Experimentally, ThOSe (P4/nmm) has a = 4.038, c = 7.03 Å (PbFCl type) and a density of 9.49 g/cm³ (PbFCl type, X-ray density, X-ray diffraction). ThOSe (space group #129) was studied in DFT (r2SCAN), where its lattice parameter a equals 4.039 angstrom, its unit cell dimension c equals 7.069 angstrom, its calculated density equals 9.419 g/cc, its average nearest-neighbor distance equals 2.647 angstrom and its shortest interatomic distance equals 2.416 angstrom. In experiments on Ag (cubic close-packed, Fm-3m), the density is 10.5 g/cm³. Within DFT (PBEsol), bcc Ag is found to have a lattice parameter a of 3.224 angstrom, a calculated density of 10.69 g/cc, an average nearest-neighbor distance of 2.792 angstrom and an avg. distance from Ag to its 8 NNs of 2.792 angstrom. Within DFT (PBE), Mg3ZnO4 (space group P4/mmm) is found to have a lattice parameter a of 3.022 angstrom, a unit cell dimension c of 8.538 angstrom, a calculated density of 4.308 g/cc, an average nearest-neighbor distance of 2.124 angstrom and a shortest interatomic distance of 2.107 angstrom. Within DFT (PBE), Ge on the P site (GeP) in In4NP2Sb (space group #115) (1 in 8) is found to have a lattice parameter a of 4.161 angstrom, a unit cell dimension c of 11.89 angstrom, an average distance from the dopant site to its 4 nearest neighbors of 2.590 angstrom and a ΔV_atom/V_atom of 0.775 %. Measurements on unstrained HfS2 (C6, P-3m1) find a = 3.622, c = 5.88 Å. Within PBE+D3(BJ), 1T-HfS2 (under +3% of biaxial strain in the (0001) plane) is found to have a lattice parameter a of 3.706 angstrom and a unit cell dimension c of 5.689 angstrom. A (110) film of CsI (about 11 Å thick) was studied in DFT (PBE), where its lattice parameter a equals 5.558 angstrom, its lattice constant b equals 7.860 angstrom, its average nearest-neighbor distance equals 3.803 angstrom and its thickness between the outermost atoms equals 8.216 angstrom. In the lab, CoTe (P63/mmc) shows a = 3.886, c = 5.36 Å (NiAs type) and a density of 8.77 g/cm³ (B8). Within DFT (PBEsol), CoTe (space group #194) is found to have a lattice parameter a of 3.847 angstrom, a unit cell dimension c of 5.200 angstrom, a calculated density of 9.295 g/cc, an average nearest-neighbor distance of 2.574 angstrom and a shortest interatomic distance of 2.574 angstrom. As on the Se site (AsSe) in AgAlSSe (space group #160) (under +3% of biaxial strain in the (0001) plane (on the ordered crystal's own axes), 1 in 7) was studied in DFT (PBE), where its lattice parameter a equals 4.208 angstrom, its unit cell dimension c equals 19.60 angstrom, its average distance from the dopant site to its 4 nearest neighbors equals 2.555 angstrom and its ΔV_atom/V_atom equals 0.168 %.